{"formula": "SrCaZrPbO6", "sg": "R3", "xc": "r2SCAN", "energy of formation [eV/atom]": -2.75}